tetragonal Ti₂Ir₂Au (space group P4/mbm), neutral interstitial iridium, 30-atom supercell, referenced to the pure elements
functional: SevenNet-l3i5 (machine-learned potential)
formation energy E_f: 2.27 eV

trigonal Y₃Ir₂NiAl₃ (space group P31m), neutral yttrium monovacancy, 27-atom supercell, referenced to the pure elements
functional: GGA-PBEsol
formation energy E_f: 3.97 eV

Pt2AgTe3 (space group P-3m1), neutral Pt interstitial, 36-atom cell, from the pure elements
functional: GGA-PBEsol
formation energy E_f: 0.54 eV

triclinic CsAg₃F₆ (space group P1), neutral fluorine monovacancy (site 5 of 6), 30-atom supercell, referenced to the pure elements
functional: r²SCAN+D3(BJ)
remark: doubtful: it includes the strain energy of another functional's geometry
formation energy E_f: 2.22 eV